DFT results

crystal; space group; method; remark; energy of mixing from In4PAs3 and Al4PAs3 in the Pmm2 structure [meV/atom]
Al3As3InP; Pmm2, no. 25; PBEsol; -; 7.711
AlIn3PAs3; Pm; LDA; doubtful: it includes the strain energy of another functional's geometry; 4.653